First-principles data

At the transition-state theory on optB88-vdW//r2SCAN+rVV10 level, tetrakis(dimethylamido)molybdenum adsorbed on TiN(111) with a full monolayer of O at the next-layer N lattice sites and 1/3 ML H bonded to O (0.93 nm² surface unit cell) (remark: not checked against measurements; a lower, reacted state exists) shows an activation energy of non-dissociative desorption at 250 °C (Arrhenius) of 1.23 eV, a log10(k_des/s⁻¹) for molecular desorption at 150 °C of 3.3, a log10(k_des/s⁻¹) for molecular desorption at 250 °C of 6.1, a log10(k_des/s⁻¹) for molecular desorption at 350 °C of 8.0 and a log10(k_des/s⁻¹) for molecular desorption at 450 °C of 9.4.
At the transition-state theory on optB88-vdW//r2SCAN+rVV10 level, H2 adsorbed on amorphous Si3N4 with 4.3 NH2 and 4.3 NH per nm², carrying the product of N-H* + Mo(NtBu)2(NMe2)2 → N-Mo(NtBu)2(NMe2)* + HNMe2 (2.33 nm² cell) (remark: not checked against measurements; one patch of a glass that a learned potential made; the slab has a lower form) shows an activation energy of non-dissociative desorption at 250 °C (Arrhenius) of 0.02 eV, a log10(k_des/s⁻¹) for molecular desorption at 150 °C of 12.6, a log10(k_des/s⁻¹) for molecular desorption at 250 °C of 12.7, a log10(k_des/s⁻¹) for molecular desorption at 350 °C of 12.7 and a log10(k_des/s⁻¹) for molecular desorption at 450 °C of 12.7.
According to transition-state theory on rev-vdW-DF2//r2SCAN+rVV10, tetraisopropoxohafnium adsorbed on amorphous TiO2 with 4.1 OH per nm² (1.46 nm² cell) (remark: not checked against measurements; one patch of a glass that a learned potential made) has an activation energy of non-dissociative desorption at 250 °C (Arrhenius) of 2.33 eV, a log10(k_des/s⁻¹) for molecular desorption at 150 °C of -4.3, a log10(k_des/s⁻¹) for molecular desorption at 250 °C of 1.0, a log10(k_des/s⁻¹) for molecular desorption at 350 °C of 4.6 and a log10(k_des/s⁻¹) for molecular desorption at 450 °C of 7.2.
At the transition-state theory on optB88-vdW//r2SCAN+rVV10 level, tetrakis(dimethylamido)hafnium adsorbed on a full inhibitor layer of trimethoxy(propyl)silane (bound by Si(nPr)(OMe)3 → SiC6H15O3* + ½ H2; 1.9 per nm²) on pristine Ru(0001) (1.57 nm² surface unit cell) (remark: not checked against measurements; with estimated vibrations) shows an activation energy of non-dissociative desorption at 250 °C (Arrhenius) of 0.84 eV, a log10(k_des/s⁻¹) for molecular desorption at 150 °C of 9.0, a log10(k_des/s⁻¹) for molecular desorption at 250 °C of 11.0 and a log10(k_des/s⁻¹) for molecular desorption at 350 °C of 12.2.
According to transition-state theory on r2SCAN+rVV10, tricarbonyl(trimethylenemethane)ruthenium adsorbed on a full inhibitor layer of acetylacetone (enol) (bound by Hacac → C5H7O2* + ½ H2; 2.7 per nm²), less one molecule per cell, on pristine Cu(111) (1.48 nm² surface unit cell) (remark: not checked against measurements; the inhibitors move aside, over an unknown barrier; with estimated vibrations) has an activation energy of non-dissociative desorption at 250 °C (Arrhenius) of 1.12 eV, a log10 of the desorption prefactor of the molecularly adsorbed species in s⁻¹ at 250 °C of 17.6, a log10(k_des/s⁻¹) for molecular desorption at 150 °C of 4.2, a log10(k_des/s⁻¹) for molecular desorption at 250 °C of 6.8 and a log10(k_des/s⁻¹) for molecular desorption at 350 °C of 8.5.
According to transition-state theory on rev-vdW-DF2//r2SCAN+rVV10, tris(acetylacetonato)iridium adsorbed on a full inhibitor layer of (dimethylamino)trimethylsilane (bound by SiMe3(NMe2) + H* → SiC3H9* + C2H7N; 0.7 per nm²) on methylated amorphous SiO2 with 2.8 Si-CH3/nm² and 1.4 OH/nm² (model of SiOCH) (1.45 nm² surface unit cell) (remark: not checked against measurements; crowded by its periodic images; one patch of a glass that a learned potential made; the slab may have a lower form; with estimated vibrations) has an activation energy of non-dissociative desorption at 250 °C (Arrhenius) of 0.78 eV, a log10(k_des/s⁻¹) for molecular desorption at 150 °C of 9.6, a log10(k_des/s⁻¹) for molecular desorption at 250 °C of 11.4 and a log10(k_des/s⁻¹) for molecular desorption at 350 °C of 12.6.
According to transition-state theory on HSE06-D3(BJ)//r2SCAN+rVV10, HfCl4 adsorbed on a full inhibitor layer of pyrrole (bound by pyrrole + OH* → C4H4N* + H2O; 3.3 per nm²), less one molecule per cell, on amorphous HfO2 film surface with an areal OH density of 6.7/nm² (1.19 nm² surface unit cell) (remark: not checked against measurements; one patch of a glass that a learned potential made; with estimated vibrations) has an activation energy of non-dissociative desorption at 250 °C (Arrhenius) of 2.47 eV, a log10(k_des/s⁻¹) for molecular desorption at 150 °C of -12.0, a log10(k_des/s⁻¹) for molecular desorption at 250 °C of -6.4 and a log10(k_des/s⁻¹) for molecular desorption at 350 °C of -2.6.
At the transition-state theory on optB88-vdW//r2SCAN+rVV10 level, tricarbonyl(trimethylenemethane)ruthenium adsorbed on a full inhibitor layer of acetylacetone (enol) (bound by Hacac → C5H7O2* + ½ H2; 2.4 per nm²) on pristine Pt(111) (1.67 nm² surface unit cell) (remark: not checked against measurements; with estimated vibrations) shows an activation energy of non-dissociative desorption at 250 °C (Arrhenius) of 0.68 eV, a log10(k_des/s⁻¹) for molecular desorption at 150 °C of 9.4, a log10(k_des/s⁻¹) for molecular desorption at 250 °C of 11.0 and a log10(k_des/s⁻¹) for molecular desorption at 350 °C of 12.0.
At the transition-state theory on r2SCAN+rVV10 level, MoCl5 adsorbed on a full inhibitor layer of aniline (bound by aniline → C6H6N* + ½ H2; 2.6 per nm²), less one molecule per cell, on pristine Mo(110) (1.54 nm² surface unit cell) (remark: not checked against measurements; with estimated vibrations) shows an activation energy of non-dissociative desorption at 400 °C (Arrhenius) of 6.32 eV, a log10 of the desorption prefactor of the molecularly adsorbed species in s⁻¹ at 400 °C of 18.1, a log10(k_des/s⁻¹) for molecular desorption at 250 °C of -42.8, a log10(k_des/s⁻¹) for molecular desorption at 400 °C of -29.2 and a log10(k_des/s⁻¹) for molecular desorption at 550 °C of -20.6.
At the transition-state theory on optB88-vdW//r2SCAN+rVV10 level, butylphosphonic acid adsorbed on wurtzite CoO(0001) with 5.7 bridging OH per nm² (a model of native cobalt oxide) (1.40 nm² surface unit cell) (remark: not checked against measurements; this method nearly closes the oxide's gap) shows an activation energy of non-dissociative desorption at 250 °C (Arrhenius) of 1.99 eV, a log10(k_des/s⁻¹) for molecular desorption at 150 °C of -2.8, a log10(k_des/s⁻¹) for molecular desorption at 250 °C of 1.8, a log10(k_des/s⁻¹) for molecular desorption at 350 °C of 4.8 and a log10(k_des/s⁻¹) for molecular desorption at 450 °C of 7.1.
At the transition-state theory on r2SCAN+rVV10 level, dicarbonyl(methylcyclopentadienyl)(nitrosyl)molybdenum adsorbed on a full inhibitor layer of (dimethylamino)trimethylsilane (bound by SiMe3(NMe2) + H* → SiC3H9* + C2H7N; 2.7 per nm²), less one molecule per cell, on amorphous Al2O3 film surface with an areal OH density of 7.2/nm² (1.11 nm² surface unit cell) (remark: not checked against measurements; one patch of a glass that a learned potential made; the slab has a lower form; with estimated vibrations) shows an activation energy of non-dissociative desorption at 250 °C (Arrhenius) of 0.81 eV, a log10 of the desorption prefactor of the molecularly adsorbed species in s⁻¹ at 250 °C of 19.6, a log10(k_des/s⁻¹) for molecular desorption at 150 °C of 9.9, a log10(k_des/s⁻¹) for molecular desorption at 250 °C of 11.8 and a log10(k_des/s⁻¹) for molecular desorption at 350 °C of 13.0.
At the transition-state theory on optB88-vdW//r2SCAN+rVV10 level, (dimethylamino)dimethyl(3,3,3-trifluoropropyl)silane adsorbed on bare W(110) (1.13 nm² cell) (remark: not checked against measurements) shows an activation energy of non-dissociative desorption at 250 °C (Arrhenius) of 1.26 eV, a log10(k_des/s⁻¹) for molecular desorption at 150 °C of 5.0, a log10(k_des/s⁻¹) for molecular desorption at 250 °C of 7.9, a log10(k_des/s⁻¹) for molecular desorption at 350 °C of 9.9 and a log10(k_des/s⁻¹) for molecular desorption at 450 °C of 11.2.
According to transition-state theory on r2SCAN+rVV10, SiH4 adsorbed on bare Si0.5Ge0.5(100), with buckled dimers (p(2×2)) (1.22 nm² cell) (remark: not checked against measurements; one random arrangement of the alloy) has an activation energy of non-dissociative desorption at 250 °C (Arrhenius) of 0.35 eV, a log10 of the desorption prefactor of the molecularly adsorbed species in s⁻¹ at 250 °C of 14.8, a log10(k_des/s⁻¹) for molecular desorption at 150 °C of 10.6, a log10(k_des/s⁻¹) for molecular desorption at 250 °C of 11.4, a log10(k_des/s⁻¹) for molecular desorption at 350 °C of 11.9 and a log10(k_des/s⁻¹) for molecular desorption at 450 °C of 12.3.
At the transition-state theory on optB88-vdW//r2SCAN+rVV10 level, tetrakis(dimethylamido)hafnium adsorbed on bare WC(0001), ending in W (0.88 nm² surface unit cell) (remark: not checked against measurements) shows an activation energy of non-dissociative desorption at 250 °C (Arrhenius) of 3.59 eV, a log10(k_des/s⁻¹) for molecular desorption at 150 °C of -18.6, a log10(k_des/s⁻¹) for molecular desorption at 250 °C of -10.4, a log10(k_des/s⁻¹) for molecular desorption at 350 °C of -4.9 and a log10(k_des/s⁻¹) for molecular desorption at 450 °C of -0.9.
At the transition-state theory on rev-vdW-DF2//r2SCAN+rVV10 level, MoO2Cl2 adsorbed on a full inhibitor layer of 3-hexyne (bound by hexyne → C6H9* + H*; 2.6 per nm²) on bare C54-TiSi2(001) (1.57 nm² cell) (remark: not checked against measurements; the slab has a lower form; with estimated vibrations) shows an activation energy of non-dissociative desorption at 400 °C (Arrhenius) of 2.72 eV, a log10(k_des/s⁻¹) for molecular desorption at 250 °C of -7.0, a log10(k_des/s⁻¹) for molecular desorption at 400 °C of -1.2 and a log10(k_des/s⁻¹) for molecular desorption at 550 °C of 2.5.